Task: estimate the ωB97X-D3(BJ) result for the bimolecular gas-phase exchange InF3 + Al(CH3)3 → In(CH3)F2 + Al(CH3)2F.
Answer: In-F distance (reacting bond in the first reactant) 1.92 Å, In-F Mayer bond order (reacting bond in the first reactant) 0.91, Hirshfeld charge on the In in the first reactant 0.99 e, Al-C distance (reacting bond in the second reactant) 1.96 Å, Al-C Mayer bond order (reacting bond in the second reactant) 1.05 and Hirshfeld charge on the Al in the second reactant 0.59 e

Q: What does r²SCAN+rVV10//rev-vdW-DF2 give for Al(CH3CH(CH2)CH3) adsorbed on Al-terminated Al3Ti(110) (remark: the same calculation in rev-vdW-DF2 missed its lab check)?
A: The formation energy (against Al(s), CH4(g) and H2(g)) is 2.05 eV.

Q: What does r²SCAN+SOC give for TiSnSb (Fddd, #70) (relaxed using the r2SCAN functional, a the shortest axis and c the longest)?
A: The mean Fermi velocity is 4.58 ×10⁵ m/s.

Q: What does r2SCAN give for an O atom (bonded to 1 In, 1 Ga and 1 Zn; 2.90 Å from the defect) at interstitial H (charge -1; as H on metal; nearest metals Ga at 1.6 Å, Zn at 1.9 Å, Ga at 2.5 Å, Zn at 3.2 Å and Zn at 3.5 Å) in non-crystalline In–Ga–Zn oxide with [In]:[Ga]:[Zn] = 1:3:6 (remark: not checked against measurements; a learned potential made the glass; usually not the lowest form at this charge; without the cell's charged background, about 0.2 eV higher per unit of positive charge; with the core hole its sign may differ)?
A: The initial-state O 1s binding-energy shift (relative to its element's mean in the defect-free film) is -0.12 eV and the initial-state O 1s binding-energy shift (relative to the same atom without the defect) is -0.11 eV.

Task: estimate the HSE06 on r²SCAN geometries result for a Zn atom (neighbours O at 1.94, 1.96, 2.01 and 2.03 Å; H at 1.80 Å; nearest metal Zn at 2.85 Å; 1.8 Å from the defect) at interstitial H (charge 0; as H on metal; nearest metals Zn at 1.8 Å, Zn at 1.8 Å, In at 2.1 Å, Zn at 2.9 Å and In at 3.5 Å) in non-crystalline In–Ga–Zn oxide with [In]:[Ga]:[Zn] = 5:1:6 (remark: a learned potential made the glass; the structure isn't a minimum in HSE06; this form is never the stable one in HSE06).
Answer: net s spin on the atom (in its PAW sphere) -0.011 electrons, net p spin on the atom (in its PAW sphere) -0.005 electrons and net d spin on the atom (in its PAW sphere) 0.054 electrons

Q: What does r²SCAN+rVV10 give for the reaction HfCp(NMe2)3 → Hf(C5H5)(NMe2)2* + NMe2* (HfCp(NMe2)3 = (cyclopentadienyl)tris(dimethylamido)hafnium) at a full inhibitor layer of 1,3-dimethylimidazol-2-ylidene (bound by IMe → C5H7N2* + ½ H2; 3.8 per nm²), less one molecule per cell, on clean ruthenium (0001) surface (slab cell with a surface area of 1.57 nm²) (remark: not checked against measurements)?
A: The transition-state energy (relative to the separated reactants) is 1.74 eV, the activation barrier (from the adsorbed state) is 2.89 eV and the shift of the transition-state energy by the inhibitor (inhibited less uninhibited surface, each at its best site) is 4.22 eV.

Q: What does r2SCAN give for migration of the Ca interstitial in AlN (path: the lowest for long-range travel within one plane, charge +2) (remark: not checked against measurements)?
A: The migration barrier is 0.73 eV, the migration volume (positive if pressure raises the barrier) is -1.0 Å³, the slope of the migration barrier with tensile biaxial strain in the (001) plane is 175 meV/%, the slope of the migration barrier with tensile strain under uniaxial stress along [100] (minimum over orientations) is 60 meV/% and the slope of the migration barrier with tensile strain under uniaxial stress along [100] (maximum over orientations) is 64 meV/%.

Q: What does rev-vdW-DF2//r²SCAN+rVV10 give for the reaction HF(g) → HF(surface, split or whole) on initially adsorbate-free monoclinic HfO2(-111) after uptake of 1.5 HF per nm² (A = 1.31 nm² per surface cell) (remark: not checked against measurements)?
A: The mean reaction energy (from zero up to this coverage) is -1.94 eV and the mean reaction energy (from 0.8 per nm² up to this coverage) is -1.93 eV.

Task: estimate the B3LYP-D4/C-PCM with 12 explicit outer waters result for [ZnCl2(OH)(H2O)]⁻ in aqueous solution (tetrahedral coordination, spin singlet).
Answer: mean bond length from Zn to Cl 2.314 Å, mean bond length from Zn to hydroxide 1.942 Å, mean bond length from Zn to water 2.061 Å, number of hydrogen bonds donated to the outer waters 3 and number of hydrogen bonds accepted from the outer waters 6

Q: What does TASK give for an O vacancy near the interface of orthorhombic Hf0.5Zr0.5O2(100) on amorphous SiO2 (3.0 Å into the orthorhombic Hf0.5Zr0.5O2 from interface 2, at a site bonded to 2 Hf + 1 Zr) (remark: one site in one model; the same calculation in HSE06 missed its lab check)?
A: The transition level above valence band of orthorhombic Hf0.5Zr0.5O2 (+2/+1) is 3.82 eV.

Q: What does HSE06 give for the Mn interstitial in Si (charge +2, spin 5/2, about Td symmetry, nucleus: Si with 4 Si at 2.35 Å, 4.82 Å from the atom with the most spin, mean of 4 alike)?
A: The net spin on the atom (in its Voronoi cell) is 0.018 electrons, the net s spin on the atom (in its PAW sphere) is 0.001 electrons, the net p spin on the atom (in its PAW sphere) is 0.007 electrons and the net d spin on the atom (in its PAW sphere) is 0.001 electrons.

Q: What does ωB97X-D3(BJ) give for gaseous MoO2FCl (name: chlorofluorodioxomolybdenum)?
A: The zero-point energy is 0.287 eV, the lowest harmonic wavenumber is 154 cm-1 and the highest harmonic wavenumber is 1116 cm-1.

Task: estimate the r2SCAN result for a nitrogen–silicon divacancy in β-Si3N4 (P63/m, #176) (3-fold Si-coordinated N site, mean distance 1.73 Å, total magnetic moment 1 μB for q = -2 and 0 μB for q = -3) (remark: one charge is never the lowest (negative U); this method missed its lab check).
Answer: transition level above valence band (-2/-3) 1.90 eV and transition level below conduction band (-2/-3) 3.09 eV

Task: estimate the r²SCAN+rVV10 result for the reaction [C2H3O2]* + Mo(NtBu)2(NMe2)2 → NMe2* + [C2H3O2]Mo(NtBu)2(NMe2)* (Mo(NtBu)2(NMe2)2 = bis(tert-butylimido)bis(dimethylamido)molybdenum) at a full inhibitor layer of acetic acid (bound by AcOH → C2H3O2* + ½ H2; 5.6 per nm²) on bare (100) face of TiN (slab cell with a surface area of 1.78 nm²) (remark: not checked against measurements; from a constrained structure, not a true saddle).
Answer: transition-state energy (relative to the separated reactants) 3.30 eV

Q: What does LAK on r²SCAN geometries give for an In atom (bonded to 4 O and 1 H; to 5 O without the defect; 1.95 Å from the defect) at an O vacancy holding one H (charge +1; as H on metal; the missing O was bonded to 2 In and 1 Zn; nearest metals Zn at 1.9 Å, In at 2.1 Å, In at 2.3 Å, Ga at 3.2 Å and Ga at 3.3 Å) in amorphous InGaZnO4 (cooled at 270 K/ps) (remark: such values missed their lab check, which had only other elements; a learned potential made the glass)?
A: The quadrupole coupling C_Q of ¹¹⁵In is -168 MHz.

Task: estimate the LDA on r²SCAN geometries result for the ISF lying in the (111) plane of GaSb (F-43m, #216) (10×10²⁰ e⁻/cm³ in the conduction band) (remark: not checked against measurements).
Answer: fault energy 36.5 mJ/m²

Q: What does HSE06 on r²SCAN+rVV10 geometries give for wurtzite AlN with La on 16.7% of the cation sites ((0001) film at -1% biaxial strain, one quasi-random Al40La8N48 cell, uniform polarization reversal through the layered hexagonal structure) (remark: not checked against measurements)?
A: The switching barrier is 463.4 meV per formula unit.

Q: What does r²SCAN-D4/SMD//B3LYP-D4 give for acid hydrolysis of the Si–O bond in Si(OH)3-OZr(OH)3 (zirconium silicate cluster model) with H3O⁺ in aqueous solution (extra explicit waters: 3, etchant: 1 M, mechanism: associative) (remark: this method missed its lab check; the change with temperature is unreliable; the metal has fewer neighbors than in many solids, so may react far more easily than its film; the metal may hold too few waters; forms with a further bridge, which can be much lower, were left out)?
A: The log10 of the Eyring rate per bond in s⁻¹ (80 °C, 1 mol/L of etchant) is 1.7 and the log10 of the Eyring rate per bond in s⁻¹ (160 °C, 1 mol/L of etchant) is 3.6.

Task: estimate the r²SCAN+SOC result for B33 ZrNi (Cmcm) (r2SCAN structure, axes a < c < b) (remark: the lattice has imaginary phonons at 295 K in one or more functionals).
Answer: ballistic conductance per area (across the (001) plane) 0.397 ×10¹⁵ S/m², ballistic conductance per area (across the (100) plane) 0.541 ×10¹⁵ S/m², ballistic conductance per area (across the (010) plane) 0.446 ×10¹⁵ S/m², ballistic conductance per area (across the (110) plane) 0.537 ×10¹⁵ S/m², ballistic conductance per area (across the (101) plane) 0.516 ×10¹⁵ S/m² and ballistic conductance per area (across the (011) plane) 0.401 ×10¹⁵ S/m²

Task: estimate the DD-RSH-CAM result for Sn on S's site in 1T-HfS2 (P-3m1).
Answer: distance from the Sn atom to its nearest neighbour, S (charge +4) 2.57 Å, displacement of the Sn atom from the lattice site (charge +4) 1.38 Å, distance from the Sn atom to its nearest neighbour, S (charge +2) 2.63 Å, displacement of the Sn atom from the lattice site (charge +2) 1.00 Å, distance from the Sn atom to its nearest neighbour, Hf (charge 0) 3.00 Å and displacement of the Sn atom from the lattice site (charge 0) 0.64 Å

Task: estimate the r²SCAN+rVV10 on r²SCAN geometries result for an Cu atom dissolved interstitially in amorphous Si3N4 (ground-state site in each structural model, averaged over models) (remark: not checked against measurements; a learned potential made the glass; the guest binds to a flaw of the glass in some cells; a charge between them is left out, as it didn't stay on the guest).
Answer: transition level above valence band (+1/-1) 1.92 eV

Q: What does transition-state theory on HSE06-D3(BJ)//r²SCAN+rVV10 give for Mo(C6H6)2 adsorbed on a full inhibitor layer of (dimethylamino)trimethylsilane (bound by SiMe3(NMe2) + H* → SiC3H9* + C2H7N; 2.8 per nm²) on amorphous SiO2 with 4.1 OH per nm² (1.45 nm² cell) (remark: not checked against measurements; a structure isn't fully relaxed; one patch of a glass that a learned potential made; the slab has a lower form; with estimated vibrations)?
A: The Arrhenius activation energy of molecular desorption (250 °C) is 0.53 eV, the log10 of the rate constant of molecular desorption in s⁻¹ (150 °C) is 10.1, the log10 of the rate constant of molecular desorption in s⁻¹ (250 °C) is 11.3 and the log10 of the rate constant of molecular desorption in s⁻¹ (350 °C) is 12.1.

Q: What does ωB97X-D3(BJ) give for the gas-phase abstraction Rh(acac)(cod) + H → Rh(CH3C(O)CHC(CH2)O)(cod) + H2 (acac: acetylacetonate, cod: 1,5-cyclooctadiene)?
A: The Hirshfeld charge on the Rh in the first product is 0.34 e, the H-H distance (new bond in the second product) is 0.76 Å and the H-H Mayer bond order (new bond in the second product) is 1.00.

Q: What does PBEsol (partly with r²SCAN force constants) + T-matrix give for F on the As site in GaAs (neutral charge state, relaxed off-site F, interstitial-vacancy-like configuration) (remark: not checked against measurements)?
A: The resonant phonon-scattering frequency is 3.4 THz.